| Crystal | Space group | Functional | Mean atomic volume [A^3/atom] |
|---|---|---|---|
| tetragonal NaNiAs | #129 | PBEsol | 17.6 |